Calculated properties

- HZO (space group Pc), Y on the Hf site next to Y on the Zr site, polar o-phase, (001) planes stacked Hf/Zr/Hf/Zr, q = 0: r2SCAN (remark: such values missed their lab check) O 1s binding energy shift relative to defect-free bulk in the initial-state approximation (single atom 3.0 Å from the defect centre) -0.33 eV, O 1s binding energy shift relative to defect-free bulk in the initial-state approximation (single atom 3.1 Å from the defect centre) -0.14 eV, initial-state O 1s BE shift vs. pristine bulk (one atom at 3.5 Å from the defect center, lower-valued of 2 distinct environments there) -0.26 eV, initial-state chemical shift of the oxygen 1s binding energy, referenced to the perfect lattice, for the atom with the higher value of 2 distinct kinds lying 3.5 Å from the centre of the defect 0.03 eV, O 1s binding energy shift relative to defect-free bulk in the initial-state approximation (single atom 3.9 Å from the defect centre) -0.19 eV, O 1s binding energy shift relative to defect-free bulk in the initial-state approximation (single atom 4.0 Å from the defect centre) -0.29 eV
- amorphous In-Zn oxide (In:Zn = 1:1), In atom (bonded to 6 O at 2.14 to 2.28 Å), defect-free, quenched sample 7: LAK on r2SCAN geometries (remark: such values missed their lab check, which had only other elements; a learned potential made the glass) C_Q(¹¹⁵In) 123 MHz
- initially bare NbN(100), after adsorbing 7.7 H per nm², 0.78 nm² cell: r2SCAN+rVV10 (remark: a rebuilt layer, which a real surface needn't reach) back-bond scission count per cell 5
- CoCl<sub>2</sub> surface with (10-14) orientation, ligand transfer Cl* + H(Me2amd) → Me2amd* + HCl (Me2amd = N,N'-dimethylacetamidinate), which hands Me2amd to a top Co atom (originally bonded to 5 Cl), 1.49 nm^2 surface supercell: r2SCAN+rVV10 (remark: not checked against measurements) E<sub>ads</sub> before reaction (negative = bound) -1.50 eV, reaction energy to the adsorbed products, referenced to the separated reactants, excluding desorption 0.17 eV, overall reaction energy for the lowest-energy surface structure found, separated reactants to separated products 0.17 eV
- H interstitial near the interfaces of HfO<sub>2</sub> on SiO<sub>2</sub> on Si(110), 0.1 Å into the Si from interface 1, the upper (110) face of Si against SiO2, bonded to 1 O at charge +1, bonded to 1 Si at charge -1: HISS (remark: one site in one model; its rebonding leaves an atom further out short of a bond; its depth differs with its charge; the same calculation in HSE06 missed its lab check) spacing of the (q/q−1) and (q+1/q) charge transition levels, U_eff = ε(q/q−1) − ε(q+1/q), at q = 0 -0.10 eV
- amorphous mixed oxide of indium, gallium and zinc in the atomic proportions 1:2:1, O atom (bonded to 1 In and 2 Ga; 2.58 Å from the defect) at an O vacancy with one H 2.3 Å away (charge -1; as H on metal; the missing O was bonded to 1 In, 2 Ga and 1 Zn; the metals nearest to the vacant site are Ga at 1.6 Å, In at 1.7 Å, Ga at 2.5 Å, Zn at 2.6 Å and In at 3.7 Å): HSE06 on r2SCAN geometries (remark: such values missed their lab check; a learned potential made the glass; metals trap two of the electrons, and in HSE06 such forms are almost never as stable as charge +1) ¹⁷O quadrupole coupling constant (C_Q) 5.78 MHz
- diamond cubic silicon, substitutional C impurity next to a substitutional Te impurity, charge +1, spin 1/2, about C3v symmetry, nucleus: Si with 4 Si at 2.35 to 2.36 Å, 8.29 Å from the atom with the most spin, mean of 3 alike: r2SCAN on HSE06 geometries (remark: sensitive to the k-mesh) atomic spin population (Voronoi partitioning) 0.005 electrons
- H interstitial close to the Ge(111)/GeO<sub>2</sub> interface, 5.8 Å into the amorphous GeO2 from interface 1, bonded to 1 O at charge +1, bonded to 1 O at charge -1, Fermi level at the VBM of Ge, against H2 molecules: HSE06 (remark: one site in one model; includes a wider rearrangement of the stack; its depth differs with its charge; not checked against measurements) ΔE<sub>f</sub>, charge state +1 -0.10 eV
- amorphous mixed oxide of indium, gallium and zinc in the atomic proportions 1:4:1, O atom (of those within 4 Å) whose 1s level changes most at an O vacancy (charge +2): r2SCAN with a full core hole (remark: such values missed their lab check; a learned potential made the glass; most sites include a lasting rearrangement of the glass) shift of the intensity-weighted mean energy of the oxygen K-edge absorption from the same atom's defect-free value, averaged across 34 sites -0.09 eV, shift in the center of gravity of the O K-edge absorption spectrum relative to the same atom in the defect-free structure, lowest value among 34 sites -0.67 eV, shift in the centre of gravity of the O K-edge absorption with respect to the same atom in the absence of the defect, maximum across 34 sites 0.98 eV, spread (1 s.d.) of the shift in the centre of gravity of the O K-edge absorption among 34 sites 0.29 eV, first-moment (centroid) shift ΔE of the O K-edge absorption versus the same atom in the defect-free host, mean for the 4 sites coordinated to 2 Ga and 1 Zn -0.13 eV, O K-edge XAS centroid shift versus the same atom in the defect-free cell, averaged over 11 sites with 3 Ga neighbours -0.13 eV
- bare monoclinic ZrO2(001), etch step *ZrF3 + HF(g) → *ZrF3-F + H (on 1 F) (HF splitting its H-F bond; once the site has reacted with 3 HF), 1.07 nm² cell: r2SCAN+rVV10 (remark: not checked against measurements; the surface is metastable, as it has a lower form) activation energy from the adsorbed state 0.63 eV, TS energy relative to isolated reactants -0.04 eV
- amorphous In-Zn mixed oxide with a molar In-to-Zn ratio of 1:2, O atom (bonded to 1 In and 2 Zn; 2.61 Å from the defect) at interstitial H (charge -1; as H on metal; nearest metals Zn at 1.6 Å, In at 2.2 Å, Zn at 2.4 Å, Zn at 3.1 Å and In at 3.3 Å): HSE06 on r2SCAN geometries (remark: such values missed their lab check; a learned potential made the glass; usually not the lowest form at this charge) ¹⁷O quadrupole coupling constant (C_Q) 4.06 MHz
- gaseous triplet RhH2(NH2)(PF3)3: ωB97X-D3(BJ) (remark: a species has a lower, rearranged form; a species is a high-lying triplet, not what would really form) μ 3.42 D
- theta-tantalum nitride (space group P-6m2), Ag on the Ta site next to a vacant Ta site, at the energy minimum of the migration path: r2SCAN (remark: not checked against measurements) Ω<sub>rel</sub> -1.2 Å3
- Rh(111) (clean surface), Al atom (bonded to 3 N, and to 3 Rh of the surface) of intact adsorbed Al(NMe2)3, adsorption density 1.01 nm⁻²: PBEsol ΔSCF on r2SCAN+rVV10 geometries (remark: its lab check passed, but had no case like this; its calibration, in a metal, may not carry over) Al 2p3/2 BE (vs. E<sub>F</sub>, one-point calibration to experiment) 73.24 eV
- niobium monocarbide (space group Fm-3m), Zn diffusing by the vacancy mechanism, substituting for Nb, as a complex with a vacant Nb site: r2SCAN (remark: this method missed its lab check) diffusion activation energy at constant vacancy concentration 4.31 eV
- hydroxylated (101) face of α-cristobalite SiO<sub>2</sub> with 4.9 OH nm⁻² present as single silanols, gain peak (mostly the rock of CH3 bonded to N) in the infrared difference spectrum (after less before, reacting groups only, field normal to the surface, 20 cm-1 line width) of the step O-SiMe3* + ZrCp(NMe2)3 → O-Zr(C5H5)(NMe2)2* + SiMe3(NMe2) (earlier: SiMe3(NMe2) binds at O-H and loses NMe2 as HNMe2), supercell cross-section 1.6 nm²: r2SCAN+rVV10 (remark: such values missed their lab check in r2SCAN+rVV10; the product may have lower forms) harmonic wavenumber 1159 cm^-1